Ba2SiTe4 (P2_1/m, No. 11) | r²SCAN+rVV10 | density ρ: 5.20 g cm⁻³ | decomposition energy ΔE_d (compound minus competing phases): 3 meV/atom | E_coh: 4.04 eV/atom [measured: density 5.22 g/cm³ (monoclinic)]
Ag2Cd3Cl8 (C2/m, No. 12) | r²SCAN+U, scaled to measurement | Mn²⁺ emission energy (r2SCAN+U): 1.82 eV
InMo3Te3 (P63/m), (23-50) surface | r2SCAN meta-GGA (remark: perhaps lowered by a distortion) | surface formation energy: 0.1 J/m^2
K2AgVSe4 (Fddd, No. 70) | a fit to the RPA's screening (on r²SCAN's bands) | range-separation parameter μ: 1.18 Å⁻¹
IrSbSe4 (C2/m, No. 12) | r2SCAN meta-GGA | formation energy from the elements: -0.4 eV/atom
BaCoO2 (P3_121, No. 152), ion: Cu, by: interstitial, directions: 1 | a search for hops corrected in HSE06 (with a learned potential, which alone relaxed some or all structures) (remark: here with no correction for the supercell's size) | lowest barrier to long-range interstitial Cu migration with the HSE06 hybrid functional: 0.38 eV
B2 RuGa (Pm-3m), (210) surface | r2SCAN meta-GGA | vacuum work function: 4.5 eV
SrCaCrNbO6 (Pc), (111) surface | r2SCAN meta-GGA | surface formation energy: 1.5 J/m^2
Cd2Ru3O8 (C2/m, No. 12) | r2SCAN meta-GGA | density ρ: 6.83 g cm⁻³ | decomposition energy ΔE_d (compound minus competing phases): 65 meV/atom | E_coh: 4.51 eV/atom
Ag7CuCr8Hf8S32 (Fmm2, No. 42) | HSE06 hybrid DFT (remark: the magnetic order is undecided) | magnetic moment per atom: 0.0 μB per atom
Y9In3O2 (P-3m1, No. 164) | r2SCAN meta-GGA (remark: the magnetic order is undecided) | site magnetic moment (max.): 0.16 μ_B | spontaneous magnetization: 0.11 T | absolute value of the spin polarization at E_F: 15 % | energy by which FM order is favored over the best competing order: 3 meV per magnetic atom
In5As3Se3 (Pmm2, No. 25), (132) surface | r²SCAN+rVV10 | surface formation energy: 0.6 J/m^2